Computed values

formula & symmetry & case & theory & remark & result \\
\hline
methylated amorphous SiO2 (a model of SiOCH), with 2.8 Si-CH3 and 1.4 OH per nm² & - & reaction O-[C4H12NSi]* + MoO2Cl2 → O-MoOCl2(O[C4H12NSi])* at a full inhibitor layer of bis(dimethylamino)dimethylsilane (bound by SiMe2(NMe2)2 + H* → SiC4H12N* + C2H7N; 0.7 per nm²), 1.45 nm² cell, gas at 10 Pa & transition-state theory on r2SCAN+rVV10 & not checked against measurements; from a constrained structure, not a true saddle; one patch of a glass that a learned potential made; the product can fall back, so it assumes a further step that takes 1 s; the slab may have a lower form; with estimated vibrations & log₁₀ of the net reaction rate per surface site (s⁻¹) at 250 °C, side reactions ignored -11.6; log₁₀ of the net reaction rate per surface site (s⁻¹) at 400 °C, side reactions ignored -10.2; log₁₀ of the net reaction rate per surface site (s⁻¹) at 550 °C, side reactions ignored -10.7 \\
amorphous form of InGaZnO4 & - & O atom (bonded to 1 In, 1 Ga and 2 Zn at 1.85 to 2.24 Å), quenched structure 2, no defects & r2SCAN & such values missed their lab check; a learned potential made the glass; the sign means little, as η is near 1 & ¹⁷O C_Q -2.71 MHz; ηQ 0.91 \\
a-HfO2 slab with 6.7 surface OH per nm² & - & MoO2Cl2 adsorbed on a full inhibitor layer of acetylacetone (enol) (bound by Hacac + OH* → C5H7O2* + H2O; 3.3 per nm²), 1.19 nm² supercell, gas pressure 10 Pa & transition-state theory on HSE06-D3(BJ)//r2SCAN+rVV10 & not checked against measurements; one patch of a glass that a learned potential made; with estimated vibrations & log10(equilibrium coverage) of the molecularly adsorbed species at 400 °C, as a fraction of sites and with reactions neglected -7.5 \\
the gas-phase ion-pair formation e⁻ + WCl3(OH) → WCl2(OH)⁺ + Cl⁻ + e⁻ & - & - & ωB97M-V//ωB97X-D3(BJ) & not checked against measurements; a ground state's spin is unsure & 0 K thermochemical threshold energy 7.88 eV \\
amorphous In-Ga-Zn oxide (In:Ga:Zn = 1:3:2) & - & In atom (bonded to 5 O; to 6 O without the defect; 2.76 Å from the defect) at an O vacancy holding one H (charge +1; as H on metal; the missing O was bonded to 1 In, 1 Ga and 2 Zn; nearest metals Ga at 1.7 Å, Zn at 2.1 Å, Zn at 2.3 Å, In at 2.8 Å and Ga at 3.5 Å) & r2SCAN & such values missed their lab check, which had only other elements; a learned potential made the glass & ¹¹⁵In NQCC (C_Q) 353 MHz; ηQ 0.44 \\
O diffusion in bulk Mo & - & - & r2SCAN & this method missed its lab check; the saddle lies below the minimum in this method, so it's no true barrier & migration barrier of the interstitial O -0.02 eV \\
an adlayer of OH on Ni-terminated δ-Ni2Si(100) (axes b < a < c) & - & 1.05 nm² cell & rev-vdW-DF2 & not checked against measurements & average formation energy per adsorbate at a coverage of 1.0 nm⁻², relative to gas-phase H2O and H2 -0.66 eV; average formation energy per adsorbate at a coverage of 3.8 nm⁻², relative to gas-phase H2O and H2 -0.71 eV; average formation energy per adsorbate at a coverage of 5.7 nm⁻², relative to gas-phase H2O and H2 -0.59 eV \\
Mo in place of one Si atom 3.0 Å below the Co/Si-terminated CoSi(100) surface & - & - & rev-vdW-DF2 & - & vertical offset of Mo above the highest atoms of the clean substrate -2.95 Å; off-site displacement of Mo 0.05 Å; minimum Mo–Co interatomic distance 2.40 Å; minimum Mo–Si interatomic distance 2.68 Å; Mo Bader charge 0.67 e; max. host atom displacement 0.17 Å \\
clean TiN(100) & - & reaction Mo(MeCp)(CO)2(NO) → Mo(MeCp)(CO)(NO)* + CO* (Mo(MeCp)(CO)2(NO) = dicarbonyl(methylcyclopentadienyl)(nitrosyl)molybdenum), 1.16 nm² supercell, gas pressure 10 Pa & transition-state theory on optB88-vdW//r2SCAN+rVV10 & r2SCAN+rVV10 missed its lab check on sticking probabilities; the product can fall back, so it assumes a further step that takes 1 s; with estimated vibrations & log₁₀ of the net reaction rate per surface site (s⁻¹) at 150 °C, side reactions ignored -8.6; log₁₀ of the net reaction rate per surface site (s⁻¹) at 250 °C, side reactions ignored -6.9; log₁₀ of the net reaction rate per surface site (s⁻¹) at 350 °C, side reactions ignored -5.7; log₁₀ of the net reaction rate per surface site (s⁻¹) at 450 °C, side reactions ignored -4.9 \\
diamond cubic Si & Fd-3m & Co on Si's site, charge -1, spin 1, about Cs symmetry, nucleus: Si with 4 Si at 2.34 to 2.36 Å, 3.9 Å from the atom with the most spin & HSE06 & - & local spin population from Voronoi analysis 0.015 electrons; net s-electron spin within the atom's projector augmented-wave sphere 0.002 electrons; local p-channel spin population (PAW-sphere projection) 0.006 electrons \\
CH3O adsorbed on Ru(0001) & - & A = 1.02 nm² & r2SCAN+rVV10//rev-vdW-DF2 & - & ΔEf per adsorbate at θ = 8.8 nm⁻² (ref. CH4(g), H2O(g), H2(g)) 0.68 eV; ΔEf per adsorbate at θ = 9.8 nm⁻² (ref. CH4(g), H2O(g), H2(g)) 0.79 eV; ΔEf per adsorbate at θ = 10.8 nm⁻² (ref. CH4(g), H2O(g), H2(g)) 0.97 eV; ΔEf per adsorbate at θ = 11.8 nm⁻² (ref. CH4(g), H2O(g), H2(g)) 1.12 eV \\
intermediate in the aqueous oxidation of the Ge-Ge bond of Ge(GeH3)F2-GeH3 (a cluster model of germanium) by HO2⁻ & - & 3 further explicit waters, etchant at 1 mol/L, multistep oxidation; at this point: adduct & B3LYP-D4/C-PCM & - & Ge–Ge distance to the leaving group 2.436 Å; germanium–oxygen distance in the new bond 1.868 Å; ∠(new ligand–central atom–leaving group) 115 deg \\